Simulation summary

Q: What does optB88-vdW//rev-vdW-DF2 give for the reaction NH3* → NH2* + H* on Ru(10-15) precovered with 1.8 (Cp) per nm² (1.69 nm² cell) (remark: the same calculation in rev-vdW-DF2 missed its lab check on clean surfaces' barriers; the clean surface's cell may differ in width)?
A: The TS energy shift, covered minus clean surface, gas-referenced is 0.32 eV.

Task: estimate the PBEsol ΔSCF on r2SCAN+rVV10 geometries result for a Cl atom (bonded to Zr; accepting an H bond from N; one of 4 alike) of intact adsorbed ZrCl4 on NH-terminated TiN(111) (1 ML of NH on the sites of the next N layer) (coverage 1.08 × 10¹⁴ cm⁻²) (remark: not checked against measurements; an idealized termination).
Answer: ΔBE(Cl 2p3/2) vs. Cl bonded to Zr in ZrCl<sub>4</sub>(g) (adsorbate-free surface work function Φ added) -5.51 eV

Task: estimate the r2SCAN meta-GGA result for Ge-site Ag at a perfect (undissociated) screw dislocation in Ge in Fd-3m (Burgers vector 1/2⟨110⟩, line along ⟨110⟩, core structure: glide set, reconstructed with a double period, one defect per 16.1 Å of line) (remark: this method missed its lab check in Si; the clean dislocation would itself be charged).
Answer: defect–dislocation binding energy for q = -1, positive for attraction 1.39 eV

Task: estimate the r2SCAN meta-GGA result for an O atom (bonded to 3 In and 1 Ga at 1.92 to 2.38 Å) in a-InGaO (In:Ga = 1:2) (quenched, defect-free, sample ID 3) (remark: such values missed their lab check; a learned potential made the glass).
Answer: C_Q(¹⁷O) -1.29 MHz and η<sub>Q</sub> 0.59